{"formula": "Sc-Ti-Fe compound ScTi3Fe8", "sg": "#160", "xc": "r²SCAN", "shear modulus G [GPa]": 85.6, "Young's modulus [GPa]": 213, "Poisson coefficient": 0.24, "density ρ [g/cm3]": 6.45, "bulk modulus [GPa]": 137, "A^U": 0.15}
{"formula": "Y-Mg-Ga compound Y2MgGa", "sg": "#123", "xc": "r²SCAN", "shear modulus G [GPa]": 33.4, "Young's modulus [GPa]": 83.4, "Poisson coefficient": 0.25, "density ρ [g/cm3]": 4.53, "bulk modulus [GPa]": 55.2, "A^U": 1.9}